First-principles data

Ba1 F1 Ni1 P1 (P4/nmm, tetragonal), +1.6% biaxial strain in (001), no Poisson relaxation by DFT-HSE06 → electronic density of states near the Fermi level (within about 0.2 eV) 0.281 states/eV per atom
As1 C1 Nb1 Ti1 (P63mc, hexagonal) by r²SCAN+SOC → electronic density of states near the Fermi level (within about 0.2 eV) 0.223 states/eV per atom